[HISS] Mn2Ga5 in P4/mbm, (100) surface, 4.3 Å film (remark: doubtful: it includes the strain energy of another functional's geometry): surface energy σ = 0.81 J m-2
[DFT (PBEsol)] Ga3MgCa in I-4m2, (1 0 0) face, slab thickness = 8.5 Å: surface energy σ = 0.93 J m-2
[EAM (force field)] Ni2PdCo3 in P4/mmm, (1 1 0) face, slab thickness = 5.3 Å: surface energy σ = 1.87 J m-2
[vdW-DF-C09] Ni5PdCo in R3m, (11-20) face, slab thickness = 6.3 Å (remark: doubtful: it includes the strain energy of another functional's geometry): surface energy σ = 2.80 J m-2
[vdW-DF3-opt2] AlNiMoTa in F-43m, (1 1 0) face, slab thickness = 4.3 Å (remark: doubtful: it includes the strain energy of another functional's geometry): surface energy σ = 2.19 J m-2
[r2SCAN+rVV10] CoV2BaO8 in P-3, (10-10) face, slab thickness = 13.4 Å (remark: doubtful: it includes the strain energy of another functional's geometry): surface energy σ = 0.74 J m-2
[DFT (LDA)] RbAu3Si in R3m, (11-20) surface, 10.2 Å film (remark: doubtful: it includes the strain energy of another functional's geometry): surface energy σ = 0.75 J m-2
[DFT (r2SCAN)] RhKSe2 in R-3m, (11-20) face, slab thickness = 3.9 Å: surface energy σ = 0.54 J m-2